Simulation summary

## five-coordinate site of α-AlF3(01-12), ligand transfer F* + TiCl4 → Cl* + TiFCl3, which hands Cl to a top Al atom (originally bonded to 5 F; already with 1 Cl in place of as many F), 1.92 nm^2 surface supercell
ωB97M-V//r2SCAN+rVV10 results
remark: not checked against measurements; other bonds change too; the ligand ends on another atom
ΔE_rxn (separated reactants → separated products): 0.06 eV

## adsorbate-free amorphous Al2O3, ligand transfer O* + MoF6 → O-MoF5* + F*, which hands F to a top Al atom (originally bonded to 3 O), 1.11 nm^2 surface supercell
HSE06-D3(BJ)//r2SCAN+rVV10 results
remark: not checked against measurements; one patch of a glass that a learned potential made
reaction energy referenced to the separated reactants: -2.58 eV